First-principles data

Within r2SCAN, cubic Rb2LiGdF6 (rubidium lithium gadolinium fluoride) (space group Fm-3m) is found to have a 4p orbital population per Rb atom (occupied states) of 5.9, an occupied Rb 4p band center relative to the valence band maximum of -7.53 eV, a 5d orbital population per Gd atom (occupied states) of 1.1, an occupied Gd 5d band center relative to the valence band maximum of -2.10 eV, a 4f orbital population per Gd atom (occupied states) of 7.1 and an occupied Gd 4f band center relative to the valence band maximum of -0.72 eV.
cubic NbCrRuZn intermetallic (space group F-43m) was studied in r2SCAN, where its 4d orbital population per Nb atom (occupied states) equals 4.4, its occupied Nb 4d band center relative to the Fermi level equals -2.93 eV, its 3d orbital population per Cr atom (occupied states) equals 5.0, its occupied Cr 3d band center relative to the Fermi level equals -2.59 eV, its 4d orbital population per Ru atom (occupied states) equals 7.5 and its occupied Ru 4d band center relative to the Fermi level equals -2.82 eV.
Within r2SCAN, orthorhombic BaGd2ZnO5 (barium gadolinium zinc oxide) (space group Pnma) is found to have a 5p orbital population per Ba atom (occupied states) of 5.9, an occupied Ba 5p band center relative to the valence band maximum of -11.50 eV, a 5d orbital population per Gd atom (occupied states) of 1.3, an occupied Gd 5d band center relative to the valence band maximum of -2.78 eV, a 4f orbital population per Gd atom (occupied states) of 7.1 and an occupied Gd 4f band center relative to the valence band maximum of -2.56 eV.
FeC2O4·2H2O (space group C2/c) was studied in r²SCAN+U+rVV10, where its 3d orbital population per Fe atom (occupied states) equals 6.2, its occupied Fe 3d band center relative to the valence band maximum equals -3.08 eV, its 1s orbital population per H atom (occupied states) equals 0.4, its occupied H 1s band center relative to the valence band maximum equals -8.64 eV, its 2p orbital population per C atom (occupied states) equals 1.5 and its occupied C 2p band center relative to the valence band maximum equals -7.05 eV.
Within r2SCAN, rhombohedral ScWN3 (scandium tungsten nitride) (space group R3c) is found to have a 3d orbital population per Sc atom (occupied states) of 1.3, an occupied Sc 3d band center relative to the valence band maximum of -2.57 eV, a 5d orbital population per W atom (occupied states) of 3.4, an occupied W 5d band center relative to the valence band maximum of -3.80 eV, a 2p orbital population per N atom (occupied states) of 4.1 and an occupied N 2p band center relative to the valence band maximum of -2.44 eV.
Within r2SCAN, tetragonal Sc2FeCo5B2 (scandium iron cobalt boride) (space group P4/mbm) is found to have a 2p orbital population per B atom (occupied states) of 2.8 and an occupied B 2p band center relative to the Fermi level of -4.01 eV.
monoclinic RuGa intermetallic (space group C2/m) was studied in r2SCAN, where its 4d orbital population per Ru atom (occupied states) equals 7.4, its occupied Ru 4d band center relative to the Fermi level equals -2.38 eV, its 4s orbital population per Ga atom (occupied states) equals 1.0, its occupied Ga 4s band center relative to the Fermi level equals -7.23 eV, its 4p orbital population per Ga atom (occupied states) equals 2.0 and its occupied Ga 4p band center relative to the Fermi level equals -4.13 eV.
CaPd9Sb2 (space group P4/mmm) was studied in r2SCAN, where its 4d orbital population per Pd atom (occupied states) equals 9.4, its occupied Pd 4d band center relative to the Fermi level equals -2.78 eV, its 5s orbital population per Sb atom (occupied states) equals 1.6, its occupied Sb 5s band center relative to the Fermi level equals -9.92 eV, its 5p orbital population per Sb atom (occupied states) equals 3.0 and its occupied Sb 5p band center relative to the Fermi level equals -5.01 eV.
Within r²SCAN+rVV10, monoclinic NaTl2AgI4 (sodium thallium silver iodide) (space group P2/m) is found to have a 6s orbital population per Tl atom (occupied states) of 2.0, an occupied Tl 6s band center relative to the valence band maximum of -4.38 eV, a 6p orbital population per Tl atom (occupied states) of 1.0, a 4d orbital population per Ag atom (occupied states) of 9.9, an occupied Ag 4d band center relative to the valence band maximum of -2.79 eV and a 5p orbital population per I atom (occupied states) of 5.4.
Within r²SCAN+U+rVV10, triclinic C14H26CoO20S2 (space group P-1) is found to have a 3d orbital population per Co atom (occupied states) of 7.2, an occupied Co 3d band center relative to the valence band maximum of -2.18 eV, a 1s orbital population per H atom (occupied states) of 0.4, an occupied H 1s band center relative to the valence band maximum of -7.19 eV, a 2p orbital population per C atom (occupied states) of 2.7 and an occupied C 2p band center relative to the valence band maximum of -5.30 eV.
cubic Li3AlN2 (lithium aluminum nitride) (space group Ia-3) was studied in r2SCAN, where its 3p orbital population per Al atom (occupied states) equals 1.0, its occupied Al 3p band center relative to the valence band maximum equals -2.73 eV, its 2p orbital population per N atom (occupied states) equals 4.8 and its occupied N 2p band center relative to the valence band maximum equals -1.57 eV.
orthorhombic ZrTa5Nb6 intermetallic (space group Immm) was studied in r2SCAN, where its 4d orbital population per Zr atom (occupied states) equals 3.1, its occupied Zr 4d band center relative to the Fermi level equals -1.55 eV, its 5d orbital population per Ta atom (occupied states) equals 3.9, its occupied Ta 5d band center relative to the Fermi level equals -1.62 eV, its 4d orbital population per Nb atom (occupied states) equals 4.3 and its occupied Nb 4d band center relative to the Fermi level equals -1.66 eV.
monoclinic KGaCl3 (potassium gallium chloride) (space group P21/c) was studied in r²SCAN+rVV10, where its 3p orbital population per K atom (occupied states) equals 6.0, its occupied K 3p band center relative to the valence band maximum equals -12.30 eV, its 4s orbital population per Ga atom (occupied states) equals 1.0, its occupied Ga 4s band center relative to the valence band maximum equals -6.34 eV, its 4p orbital population per Ga atom (occupied states) equals 1.6 and its 3p orbital population per Cl atom (occupied states) equals 5.5.
Within r2SCAN, orthorhombic ordered YSn0.5Si0.5 (space group Amm2) is found to have a 3p orbital population per Si atom (occupied states) of 3.0 and an occupied Si 3p band center relative to the Fermi level of -2.68 eV.
Within r²SCAN+rVV10, hexagonal ordered Cs2Rb0.5Na0.5As (space group P-6m2) is found to have a 5p orbital population per Cs atom (occupied states) of 6.0, an occupied Cs 5p band center relative to the valence band maximum of -10.02 eV, a 4p orbital population per Rb atom (occupied states) of 6.0, an occupied Rb 4p band center relative to the valence band maximum of -12.20 eV, a 4s orbital population per As atom (occupied states) of 1.8 and an occupied As 4s band center relative to the valence band maximum of -8.55 eV.
tetragonal NbNi4Ge2 (niobium nickel germanide) (space group P42/mnm) was studied in r2SCAN, where its 4p orbital population per Ge atom (occupied states) equals 3.2 and its occupied Ge 4p band center relative to the Fermi level equals -4.35 eV.